Tm₃Ru₂Ge₃ (Cmcm, #63) | DFT (r2SCAN) | orbital-resolved DOS at EF for Tm 5d (eV⁻¹ per Tm atom): 0.36 | orbital-resolved DOS at EF for Ru 4d (eV⁻¹ per Ru atom): 0.47 | orbital-resolved DOS at EF for Ge 4s (eV⁻¹ per Ge atom): 0.017 | orbital-resolved DOS at EF for Ge 4p (eV⁻¹ per Ge atom): 0.17
La₆P₅S (C2/m, #12) | r²SCAN+rVV10 | DOS at the Fermi level: 0.20 per eV per atom